Computed values

FeB(001) [No. 62], slab thickness = 7.9 Å
functional: DFT (PBE)
remark: doubtful: it includes the strain energy of another functional's geometry
surface energy: 2.73 J/m^2

ordered In0.5Al0.5P0.5As0.5(11-20) [No. 160], slab thickness = 10.1 Å
functional: PBE+rVV10L
remark: doubtful: it includes the strain energy of another functional's geometry
surface energy: 0.66 J/m^2

NiLaBN(001) [No. 129], slab thickness = 22.4 Å
functional: DFT (r2SCAN)
remark: doubtful: it includes the strain energy of another functional's geometry
surface energy: 0.97 J/m^2

PbGe2C(11-20) [No. 187], slab thickness = 5.9 Å
functional: DFT (LDA)
remark: doubtful: it includes the strain energy of another functional's geometry
surface energy: 0.72 J/m^2

GaIn2As3(11-20) [No. 156], slab thickness = 8.6 Å
functional: r2SCAN+D3(BJ)
remark: doubtful: it includes the strain energy of another functional's geometry
surface energy: 0.67 J/m^2

orthorhombic CuSe2(001), slab thickness = 9.5 Å
functional: DFT (PBE)
surface energy: 0.32 J/m^2

Ni2LaB2C(100) [No. 139], slab thickness = 7.6 Å
functional: r2SCAN+rVV10
remark: doubtful: it includes the strain energy of another functional's geometry
surface energy: 2.03 J/m^2

Ge2SiC(100) [No. 31], slab thickness = 4.6 Å
functional: r2SCAN+SOC
remark: doubtful: it includes the strain energy of another functional's geometry
surface energy: 1.40 J/m^2